Calculations on a 2D sheet of molybdomenite (lead selenite) (number of layers: 1) with rev-vdW-DF2 yield a CBM depth below vacuum of 2.53 eV. Calculations on the (10-10) surface of CdS (cadmium sulfide) (space group #194) (9.9 Å slab) with r2SCAN yield a CBM depth below vacuum of 4.90 eV. Experiment gives CdS (P63mc) an electron affinity of 4.5 eV (approximate value). Calculations on the (11-20) surface of MgGeN2 (space group P3m1) (9.6 Å film) with revPBE+D3(BJ) yield a CBM depth below vacuum of 3.53 eV. With PBE, we obtain for the (010) surface of Si2P2S (space group Cmc21) (6.3 Å film) a CBM depth below vacuum of 4.04 eV.